DFT results

- c-Si, Sb-Si pair (Sb_Si–Si_i), charge 0, spin 1/2, about Cs symmetry, nucleus: Si with 4 Si at 2.35 to 2.41 Å, 3.21 Å from the atom with the most spin, mean of 2 alike: HSE06 net spin on the atom (in its Voronoi cell) 0.026 electrons, net s spin on the atom (in its PAW sphere) 0.008 electrons, net p spin on the atom (in its PAW sphere) 0.005 electrons, net d spin on the atom (in its PAW sphere) 0.001 electrons